Simulation summary

According to LAK on r²SCAN geometries, an O atom (bonded to 2 In, 1 Ga and 1 Zn at 1.85 to 2.24 Å) in low-density a-InGaZnO4 (ρ = 5.53 g/cm³) (defect-free, melt-quenched sample 7) (remark: such values missed their lab check; a learned potential made the glass) has a ¹⁷O C_Q of 3.26 MHz.